Calculated properties

compound, space group, theory, result
MgRh2Sb, I4/mmm, r²SCAN, per-atom electron population of the occupied Rh(4d) states 8.7; occupied Rh 4d band center relative to the Fermi level -2.89 eV; per-atom electron population of the occupied Sb(5s) states 1.5; occupied Sb 5s band center relative to the Fermi level -11.18 eV; per-atom electron population of the occupied Sb(5p) states 3.5; occupied Sb 5p band center relative to the Fermi level -5.17 eV
orthorhombic NaLiYb2F8, Cmcm, r²SCAN, per-atom electron population of the occupied Yb(5d) states 0.9; DOS-weighted average of E − E_VBM over occupied Yb 5d states -3.76 eV; per-atom electron population of the occupied Yb(4f) states 13; DOS-weighted average of E − E_VBM over occupied Yb 4f states -1.07 eV; per-atom electron population of the occupied F(2p) states 5.6; DOS-weighted average of E − E_VBM over occupied F 2p states -2.91 eV
cubic V6CoGa, Pm-3, r²SCAN, per-atom electron population of the occupied V(3d) states 4.0; occupied V 3d band center relative to the Fermi level -1.79 eV; per-atom electron population of the occupied Co(3d) states 7.8; occupied Co 3d band center relative to the Fermi level -2.33 eV; per-atom electron population of the occupied Ga(4s) states 1.2; occupied Ga 4s band center relative to the Fermi level -7.67 eV
tetragonal La2Pt4Ga3P, P-4m2, r²SCAN, per-atom electron population of the occupied La(5d) states 2.1; occupied La 5d band center relative to the Fermi level -2.99 eV; per-atom electron population of the occupied La(4f) states 0.2; occupied La 4f band center relative to the Fermi level -2.21 eV; per-atom electron population of the occupied Pt(5d) states 8.9; occupied Pt 5d band center relative to the Fermi level -3.81 eV